First-principles data

wurtzite AlN, V_Al-Si_Al complex, charge 0, spin 1, about C1 symmetry, nucleus: Al with 4 N at 1.87 to 1.89 Å, 3.79 Å from the atom with the most spin, mean of 2 alike; PBEsol on HSE06 geometries (remark: the isotropic part lacks core polarization); isotropic ²⁷Al hyperfine coupling a: -11.2 MHz; axial ²⁷Al hyperfine coupling b (A∥ = a + 2b): 0.46 MHz
theta-Al2O3, H_i-V_Al complex, charge -1, spin 1/2, on the Al site with 4 O at a mean 1.77 Å, about Cs symmetry, nucleus: Al with 6 O at 1.85 to 2.04 Å, 1.89 Å from the atom with the most spin, mean of 2 alike; hybrid DFT (HSE06) (remark: the isotropic part lacks core polarization); isotropic ²⁷Al hyperfine coupling a: -24.5 MHz; axial ²⁷Al hyperfine coupling b (A∥ = a + 2b): 1.22 MHz
ordered Hf0.5Zr0.5O2 (Pc), La_Zr-Al_Zr complex, polar orthorhombic phase, Hf and Zr in alternate (001) planes, charge -1, spin 1/2, about C1 symmetry, nucleus: Al with 4 O at 1.82 to 1.87 Å, part of the defect, 2.82 Å from the atom with the most spin; PBEsol on HSE06 geometries (remark: this charge is never the stable one; the isotropic part lacks core polarization); isotropic ²⁷Al hyperfine coupling a: -9.87 MHz; axial ²⁷Al hyperfine coupling b (A∥ = a + 2b): 0.75 MHz
rutile GeO2 (P4_2/mnm), Si_Ge-Al_Ge complex, charge 0, spin 1/2, about Cs symmetry, nucleus: Al with 6 O at 1.84 to 2.01 Å, part of the defect, 2.01 Å from the atom with the most spin; PBEsol on HSE06 geometries (remark: the isotropic part lacks core polarization); isotropic ²⁷Al hyperfine coupling a: -9.55 MHz; axial ²⁷Al hyperfine coupling b (A∥ = a + 2b): 0.35 MHz
hexagonal La2O3, V_O-Al_La complex, charge -1, spin 1/2, on the O site with 4 La at a mean 2.39 Å, about Cs symmetry, nucleus: Al with 3 O at 1.84 to 1.86 Å, part of the defect, 3.93 Å from the atom with the most spin; DD-PBE0 on HSE06 geometries (remark: the isotropic part lacks core polarization); isotropic ²⁷Al hyperfine coupling a: 4.50 MHz; axial ²⁷Al hyperfine coupling b (A∥ = a + 2b): 0.73 MHz